Within r2SCAN+U+rVV10, the (11-2) facet of CsTlMnCl4 (P21/m) (remark: perhaps lowered by a distortion) is found to have a surface energy of 0.20 J/m^2.

Within HSE06, KCuSc2Se4 (Cmcm) is found to have a V/N of 23.1 Å³/atom.

Cd3Te2Se (Cc) was studied in r2SCAN, where its bulk elastic modulus equals 44 GPa.

Within r2SCAN, CaY4Ge3O13 (P63) is found to have a V/N of 13.0 Å³/atom.

Within r2SCAN, the (10-14) facet of ZnInGaO4 (indium gallium zinc oxide) (R3m) is found to have a surface energy of 1.33 J/m^2.

Within r2SCAN+rVV10, TlSnSe3 (P-1) is found to have a calculated density of 6.37 g/cm³, an energy relative to competing phases of 30 meV per atom and a cohesive energy of the solid of 3.18 eV/atom.

chalcopyrite MgSnP2 was studied in r2SCAN+rVV10, where its ΔEf equals -0.40 eV/atom.

Within r2SCAN, Reuss's bound at 300 K, NiCu2Zn (P4/mmm) is found to have a bulk modulus (Reuss bound) at 300 K calculated with r²SCAN of 156.6 GPa.

Within rev-vdW-DF2, AuSCl (P21/c) is found to have a theoretical smallest direct band-gap energy Eg,dir of 1.21 eV.

The (20-21) facet of Sc3AlN2 (P63/mmc) was studied in PBEsol, where its surface energy equals 1.56 J/m^2.

Within r2SCAN, the (100) facet of In3Si23 (Pm-3n) is found to have a surface energy of 1.02 J/m^2.

FeCo7 (Fm-3m) was studied in r2SCAN, where its modulus of rigidity (G) equals 92 GPa and its tensile modulus equals 240 GPa.

Within AMSET without the carriers' screening of phonons (r2SCAN's bands fitted to HSE06's, with spin-orbit coupling), BeSnP2 (I-42d) is found to have a p-type carrier mobility at 600 K computed with AMSET of 95 cm²/(V s), a peak thermoelectric power factor (PF) for holes calculated with AMSET at 600 K of 42.3 μW/(cm K²), a Seebeck coefficient calculated with AMSET at 600 K and a hole concentration of 10¹⁹ cm⁻³ of 389 μV K⁻¹, a p-type zT_max at 600 K for an assumed κ_lat of 1.07, an AMSET hole mobility along the second-best axis at 600 K of 98 cm²/(V s) and a hole POP scattering rate at 600 K (undoped crystal) of 38.7 per ps.

ZrSnTe4 (Cmc21) was studied in AMSET without the carriers' screening of phonons (r2SCAN's bands fitted to HSE06's, with spin-orbit coupling), where its p-type carrier mobility at 600 K computed with AMSET equals 66 cm²/(V s), its peak thermoelectric power factor (PF) for holes calculated with AMSET at 600 K equals 10.2 μW/(cm K²), its Seebeck coefficient calculated with AMSET at 600 K and a hole concentration of 10¹⁹ cm⁻³ equals 266 μV K⁻¹, its p-type zT_max at 600 K for an assumed κ_lat equals 0.44, its AMSET hole mobility along the second-best axis at 600 K equals 68 cm²/(V s) and its hole POP scattering rate at 600 K (undoped crystal) equals 61.7 per ps.

Within r2SCAN, cubic Laves phase LaNi2 is found to have a modulus of rigidity (G) of 31 GPa and a tensile modulus of 85 GPa.

Ti3IrO (Cmcm) (element: O) was studied in r2SCAN, with a core hole, where its mean O 1s BE (with core hole) equals 532.16 eV and its span of 1s XPS binding energies over all oxygen sites equals 0.00 eV.

BaCa2Sb2 (P-3m1) was studied in r2SCAN+rVV10, where its calculated density equals 3.98 g/cm³, its energy relative to competing phases equals -34 meV per atom and its cohesive energy of the solid equals 3.73 eV/atom.

Within r2SCAN, Ti6Al2C (P-3m1) is found to have a modulus of rigidity (G) of 75 GPa and a tensile modulus of 189 GPa.

Sr2Ta5O9 (P4/mmm) was studied in r2SCAN, where its V/N equals 12.9 Å³/atom.

AgIn2AsS2 (I-4m2) was studied in Boltzmann equation in r2SCAN+rVV10, where its relative coherence contribution to the lattice thermal conductivity at 300 K (dispersion-corrected r2SCAN) equals 6.58 %, its max/min LTC anisotropy at 300 K (DFT-r2SCAN + BTE) equals 2.70, its smallest eigenvalue of the κL tensor at 300 K (r2SCAN-BTE) equals 0.67 W/(m·K), its r2SCAN+vdW average phonon linewidth-to-frequency ratio at 300 K equals 3.2 % and its mean κ_lat at T = 300 K obtained by solving the phonon Boltzmann equation with r2SCAN force constants equals 1.42 W/(m·K).

Within an independent-particle absorption spectrum (r2SCAN+rVV10, shifted to HSE06's gap), RbInTe2 (I4/mcm) (remark: by direct transitions alone, 0.77 eV above the indirect gap) is found to have a photon energy at which the absorption coefficient reaches 1 μm⁻¹ of 2.61 eV.

Within HSEsol, Na2InAlTe4 (I-42m) is found to have a theoretical smallest direct band-gap energy Eg,dir of 1.72 eV and a calculated density of 4.96 g/cm³.

Within r2SCAN+rVV10, BaSrCaWO6 (Cm) is found to have a ΔEf of -3.11 eV/atom.

Within r2SCAN, chalcopyrite ZnGeAs2 (I-42d) is found to have a net magnetization of 0.00 μB/atom.